Simulation summary

HSE06 predicts that Ga2AuPt2 (P4/mbm) has an electronic density of states near the Fermi level (within about 0.2 eV) of 0.168 states/eV per atom.

LDA gives ordered Ta0.5Nb0.5Pd2 (Cmmm) (remark: doubtful: it includes the strain energy of another functional's geometry) an alloy formation enthalpy from the I4/mmm parent compounds TaPd2 and NbPd2 of 0.396 meV per atom.

r2SCAN predicts that Ag on the Cu site in CuY2Mg3 (R-3m) (substituted fraction x = 1/4) has an electronic density of states near the Fermi level (within about 0.4 eV) of 0.821 states/eV per atom.

HISS predicts that ordered Cd0.5Zn0.5S(110) (Pmc2_1) (film thickness 6.8 Å) has an ionization energy of 6.9 eV.